DFT results

Crystal & Theory & Interface energy E$_{int}$ [J/m2] \\
\hline
Sc3CoC4 on AlN(000-1) & r²SCAN & 1.87 \\